First-principles data

Q: What does transition-state theory on ωB97M-V//r²SCAN+rVV10 give for tris(methylcyclopentadienyl)yttrium adsorbed on a full inhibitor layer of butanethiol (bound by BuSH + OH* → C4H9S* + H2O; 3.3 per nm²) on a-HfO2 slab with 6.7 surface OH per nm² (1.19 nm² cell, gas at 10 Pa) (remark: not checked against measurements; crowded by its periodic images; one patch of a glass that a learned potential made; with estimated vibrations)?
A: The log10 θ_mol,eq (fractional, non-reactive) at 250 °C is -4.5.